Calculated properties

Ti$_{4}$Cr$_{2}$C$_{3}$N$_{3}$ (#156), neutral chromium on the titanium site (site 4 of 4), 48-atom cell by DFT-r2SCAN -> mean radial displacement of the defect's first coordination shell (positive outward) -0.026 Å, largest atomic shift in the host crystal 0.037 Å
BaSr$_{2}$Zr$_{2}$PbO$_{9}$ (#156) by DFT-r2SCAN -> conduction-band effective mass 0.66 m_0